Simulation summary

- ScRuIn3 [Pm-3m]: DFT (r2SCAN) C_abs/V of a small sphere in water (400–700 nm) 13 μm²/μm³, C_abs/V of a small sphere in water (700–1350 nm) 4.7 μm²/μm³
- Mg2RhSi2 [P4/mbm]: DFT (r2SCAN) C_abs/V of a small sphere in water (400–700 nm) 12 μm²/μm³, C_abs/V of a small sphere in water (700–1350 nm) 4.6 μm²/μm³
- Cu2ZrSi [Cmcm]: DFT (r2SCAN) C_abs/V of a small sphere in water (400–700 nm) 14 μm²/μm³, C_abs/V of a small sphere in water (700–1350 nm) 4.2 μm²/μm³
- Ti4NbIr3 [Pmmm]: DFT (r2SCAN) C_abs/V of a small sphere in water (400–700 nm) 11 μm²/μm³, C_abs/V of a small sphere in water (700–1350 nm) 3.1 μm²/μm³
- ZrAu4In [Cmmm]: DFT (r2SCAN) C_abs/V of a small sphere in water (400–700 nm) 11 μm²/μm³, C_abs/V of a small sphere in water (700–1350 nm) 4.3 μm²/μm³
- Sr2Mg2Pt [C2/c]: DFT (r2SCAN) C_abs/V of a small sphere in water (400–700 nm) 36 μm²/μm³, C_abs/V of a small sphere in water (700–1350 nm) 6.0 μm²/μm³
- Li2ZnGe [P6_3/mmc]: DFT (r2SCAN) C_abs/V of a small sphere in water (400–700 nm) 5.3 μm²/μm³, C_abs/V of a small sphere in water (700–1350 nm) 1.4 μm²/μm³
- YScPtGa [Amm2]: DFT (r2SCAN) C_abs/V of a small sphere in water (400–700 nm) 22 μm²/μm³, C_abs/V of a small sphere in water (700–1350 nm) 5.4 μm²/μm³
- Ni6BAs2 [P-62m]: DFT (r2SCAN) C_abs/V of a small sphere in water (400–700 nm) 14 μm²/μm³, C_abs/V of a small sphere in water (700–1350 nm) 3.9 μm²/μm³
- K3Mn4F12 [Im-3m]: r2SCAN+U C_abs/V of a small sphere in water (400–700 nm) 0.43 μm²/μm³, C_abs/V of a small sphere in water (700–1350 nm) 8.0 μm²/μm³
- TiPd3Zn2 [P4/mmm]: DFT (r2SCAN) C_abs/V of a small sphere in water (400–700 nm) 16 μm²/μm³, C_abs/V of a small sphere in water (700–1350 nm) 4.8 μm²/μm³
- Pd8Ga2Al [C2/m]: DFT (r2SCAN) C_abs/V of a small sphere in water (400–700 nm) 20 μm²/μm³, C_abs/V of a small sphere in water (700–1350 nm) 5.3 μm²/μm³